DFT (r2SCAN) gives CaYPt in Pnma a net moment of 0.0 μB per atom.

DFT (r2SCAN) predicts that NaSr2Ru2Si2 in I4/mmm has a net moment of 0.0 μB per atom.

DFT (r2SCAN) predicts that BaMg2(AsO4)2 in R-3 has a net moment of 0.0 μB per atom.

r2SCAN+rVV10 predicts that Be2NF in P-4m2 has a net moment of 0.0 μB per atom.

hybrid DFT (HSE06) predicts that Ni2GeAs2TeO12 in P312 has a net moment of 0.0 μB per atom.

DFT (PBEsol) gives La4PdCu2Si3HCl in R3m a net moment of 0.0 μB per atom.

DFT (r2SCAN) gives Hf8In4N5 in R-3m a net moment of 0.0 μB per atom.

r2SCAN+rVV10 predicts that Cs2KGaF6 in R-3m has a net moment of 0.0 μB per atom.

DFT (r2SCAN) predicts that Ba2Ca2MgSi2N6 in C2/c has a net moment of 0.0 μB per atom.

r2SCAN+rVV10 predicts that Cs2Li5Bi2 in P-3m1 has a net moment of 0.0 μB per atom.

DFT (r2SCAN) predicts that Ta3ReSb12O32 in P1 has a net moment of 0.0 μB per atom.

hybrid DFT (HSE06) gives SrBe2P2 in I4/mmm a net moment of 0.0 μB per atom.

r2SCAN+rVV10 predicts that Fr3C8 in R-3m has a net moment of 0.0 μB per atom.

r2SCAN+rVV10 predicts that KNaSr3Ir8Si8 in P4/nmm has a net moment of 0.0 μB per atom.

r2SCAN+U+rVV10 predicts that Sr4CuO2(O2)3 in Cc has a net moment of 0.0 μB per atom.

DFT (r2SCAN) predicts that Cu2BeGeSe4 in I-42m has a net moment of 0.0 μB per atom.